[DFT (r2SCAN)] (Be, Hf) co-doped layered hexagonal GaN with 25% Be and 25% Hf on the cation sites, layers held flat, stress-free, Ga24Be12Hf12N48 SQS supercell, one configuration (remark: not checked against measurements): a lattice parameter = 3.315 Å, unit-cell edge c = 4.730 Å